Simulation summary

Calculations on InAlGa2As2P2 (space group Pm, No. 6) with DFT (PBEsol) yield a mixing energy relative to InGa3As2P2 and InAl3As2P2 in the Pmm2 structure of 0.577 meV atom⁻¹.